compound & space group & system & theory & remark & surface energy [J/m2] \\
\hline
BaAu₆Ge (barium gold germanide) & R3̄m & (101̄0) slab, film 9.8 angstroms in thickness & WC & doubtful: it includes the strain energy of another functional's geometry & 0.73 \\